| Formula | Symmetry | System | measured | Method | Remark | Result |
|---|---|---|---|---|---|---|
| Mg₄SbPN₆ | Cm | - | - | LAK | - | m_h* (harmonic average over directions) 1.464 m0 |
| ordered LiMg₀.₅Zn₀.₅Sb | P4̄m2 | - | - | PET-OMat-S (machine-learned potential) | - | lowest Γ-point phonon frequency excluding acoustic modes (imaginary reported as negative) 57.64 cm⁻¹; isotropic average of the lattice thermal conductivity tensor at room temperature 3.163 W/(m·K); κ_lat ⊥ c at room temperature 3.288 W/(m·K); lattice thermal conductivity in the c direction at room temperature 2.911 W/(m·K); isotropic average of the lattice thermal conductivity tensor at room temperature in the absence of isotopic disorder 3.214 W/(m·K) |
| MgAg2SnS4 | P-42m | -2% biaxial strain in the (001) plane | - | r2SCAN | - | energy difference ΔE with respect to the unstrained lattice 3.124 meV per atom; average in-plane stress (tensile positive) -1.062 GPa |
| SrZrSi₂O₇ | C2 | - | - | r2SCAN50 | - | theoretical band gap E_g 10.09 eV |
| Zn₄InGaO₇ | P6₃/mmc | - | Zn4InGaO7 (amorphous): optical gap = 2.85 eV (298 K, nominal target composition, film Zn content differs, Tauc plot) | rev-vdW-DF2 | - | theoretical band gap E_g 1.06 eV |
| Sc2In2AlN5 | R-3m | - | - | r2SCAN | - | electron effective mass m* 0.48 m0 |
| Ca₂ZrFeO₆ | Fm3̄m | - | - | r2SCAN | without LO-TO splitting | maximum zone-center phonon frequency (no LO-TO splitting) 851 cm⁻¹ |
| ordered Cd₀.₄Hg₀.₄Zn₀.₂S | R3m | - | - | GW (G0W0@r2SCAN) | - | theoretical minimum direct band gap 1.032 eV |
| V₂Ru₅Ir | Amm2 | - | - | HSEsol | - | D(E) averaged from about 0.2 eV below to about 0.2 eV above E_F 0.882 states/eV per atom |
| monteponite (cadmium(II) oxide) | - | - | smallest direct gap = 2.22 eV (polycrystal, optical, degenerate n-type, annealed at 800 C, Burstein shifted, photocurrent spectroscopy) | HSE06 | - | theoretical minimum direct band gap 2.150 eV |
| A15 V₃Au | Pm3̄n | (110)-plane biaxial strain: -1.6% | - | PBEsol | without LO-TO splitting | maximum zone-center phonon frequency (no LO-TO splitting) 258 cm⁻¹ |
| ordered Hf₀.₅Zr₀.₅STe | P3̄m1 | (0001)-plane biaxial strain: +1% | - | r2SCAN-L | - | D(E) averaged from about 0.2 eV below to about 0.2 eV above E_F 0.291 states/eV per atom |
| LaPtSb | F-43m | - | - | LDA | - | V/N 25.2 Å^3/atom |
| strontium disulfide (SrS₂) | I4/mcm | at 4.5 gigapascals | - | r2SCAN | - | change in cell volume -7.000 % |
| Ta₃ZrW₂C₃ | P3m1 | - | - | PET-OMat-S (machine-learned potential) | doubtful: the cell is unstable against strain in DFT | shear modulus (VRH average) 110.7 GPa; Hill-averaged Young's modulus 286.6 GPa; elastic constant C11 421.1 GPa; elastic constant C12 126.8 GPa; elastic constant C13 139.6 GPa; elastic constant C33 439.7 GPa |
| CaCu₂GaSi | I4mm | - | - | r2SCAN | - | mass density 5.233 g cm⁻³; average distance from each atom to its closest neighbor 2.534 Å; a-axis lattice constant 4.127 Å; c lattice constant 9.875 Å; ⟨d_NN⟩ (Cu site, 4-fold coordination) 2.404 Å |
| ordered Cd₀.₇₅Hg₀.₂₅S₀.₂₅Se₀.₇₅ | Pm | - | - | HSE06 | - | m_h* (harmonic average over directions) 0.273 m0; excess enthalpy over a mechanical mixture of Pm Cd₄SSe₃ and Pm Hg₄SSe₃ 5.575 meV per atom |
| PbGe3Si2N8 | R-3m | - | - | PBEsol | - | lowest Γ-point phonon frequency excluding acoustic modes (imaginary reported as negative) 80.71 cm⁻¹ |
| SrTaO₃ | P4/mbm | - | - | HISS+SOC | - | D(E) averaged from about 0.4 eV below to about 0.4 eV above E_F 0.196 states/eV per atom |
| MgZn5S4Te2 | Cm | on the lattice of CdZn5S4Te2 | - | PBEsol | doubtful | average high-frequency dielectric constant 6.739; static refractive index n(0) averaged over directions 2.596 |
| ScNiCoIn | F-43m | on the lattice of ScIrCoIn | - | PET-OMat-S (machine-learned potential) | without LO-TO splitting | maximum zone-center phonon frequency (no LO-TO splitting) 223 cm⁻¹ |
| KCd2InSe2S2 | Fmm2 | - | - | r2SCAN | - | V/N 28.8 Å^3/atom |
| Sc₅AlN₆ | P3̄m1 | - | - | HSE06 | - | theoretical minimum direct band gap 2.336 eV |
| Fr3Cs3H2F4 | C2/m | - | - | PBEsol | - | ε_s 10.6 |